## Ba2ZrVO6 in I4/mmm
r2SCAN+U results
magnetic moment: 0.00 μB per atom

## Rb3Bi2UTe6 in C2/m
r2SCAN+rVV10 results
magnetic moment: 0.00 μB per atom

## CaNbF6 in C2/m
DFT (r2SCAN) results
magnetic moment: 0.12 μB per atom

## KYFeCl6 in C2
r2SCAN+U+rVV10 results
magnetic moment: 0.44 μB per atom

## Ti2Ta5Nb5 in C2/m
DFT (r2SCAN) results
magnetic moment: 0.00 μB per atom

## Sr6Bi3O2 in I4/mmm
r2SCAN+rVV10 results
magnetic moment: 0.00 μB per atom

## YNiO3 in R-3c
r2SCAN+U results
magnetic moment: 0.20 μB per atom

## LaZr9O20 in P1
DFT (r2SCAN) results
magnetic moment: 0.03 μB per atom